Within GGA-PBEsol, the neutral N interstitial in Au₂AgTe₄ (C2/c) (supercell size: 28 atoms) is found to have a density of states N(E) averaged over approximately EF ± 0.4 eV of 0.394 states/eV per atom.

Within LDA, the (10-10) surface of ZrNiAuAl (P-3m1) (14.7 Å film) is found to have a density of states N(E) averaged over approximately EF ± 0.2 eV of 0.639 states/eV per atom.

CsCu₄S₃ (P4/mmm) was studied in r²SCAN, where its density of states N(E) averaged over approximately EF ± 0.4 eV equals 0.512 states/eV per atom.

The (101) facet of Pt₄GaSn (P4/mmm) (3.4 Å thick film) was studied in GGA-PBEsol, where its theoretical band gap equals 0.00 eV.

Within OFR2, TiAg₂ (P4/nmm) is found to have a density of states N(E) averaged over approximately EF ± 0.4 eV of 0.519 states/eV per atom.

Within GAM, the (010) facet of K₂Li₂ThS₄ (C2/m) (8.2 Å thick film) is found to have an electron affinity χ of 3.00 eV.

An atomically thin sheet of Pd₅SnTe₂ (I4/mmm) (2 layers thick) was studied in optB88-vdW, where its density of states N(E) averaged over approximately EF ± 0.2 eV equals 0.397 states/eV per atom.

Within r²SCAN+rVV10, a neutral Ga-on-Mg antisite defect in MgZrGa₆ (P4/mmm) (supercell size: 32 atoms) is found to have a density of states N(E) averaged over approximately EF ± 0.4 eV of 0.341 states/eV per atom.

A neutral missing Tc atom in Rb₂TcCl₆ (rubidium hexachlorotechnetate(IV)) (Fm-3m) (supercell size: 36 atoms) was studied in r²SCAN, where its average outward displacement of the defect's nearest neighbors equals 0.127 Å and its maximum host-atom displacement equals 0.721 Å.

The (010) facet of Fe₃B₄ (Immm) (5.9 Å thick film) was studied in GGA-PBEsol, where its density of states N(E) averaged over approximately EF ± 0.2 eV equals 0.578 states/eV per atom, its spin polarization P close to the Fermi level equals -51.36 % and its maximum spin magnetic moment on a single atom equals 1.459 μB.

The (11-20) facet of Ti₂PdN (R-3m) (5.9 Å thick film) was studied in r²SCAN+D3(BJ), where its work function φ equals 3.43 eV.

Within r²SCAN, a neutral N interstitial in Sr2Mg2SiGe (P4mm) (24-atom cell) is found to have a maximum host-atom displacement of 0.396 Å.